At the DD-PBE0 on HSE06 geometries level, Al replacing In paired with Zn replacing In in bixbyite In₂O₃ (charge 0, spin 1/2, on the In site with 6 O at a mean 2.18 Å and the In site with 6 O at a mean 2.19 Å, about C1 symmetry, nucleus: In with 6 O at 2.11 to 2.28 Å, 4.69 Å from the atom with the most spin) (remark: a lower, rearranged state exists) shows a quadrupolar coupling constant CQ of ¹¹⁵In of -161 MHz and a site spin magnetisation (Voronoi-cell integration) of 0.001 electrons.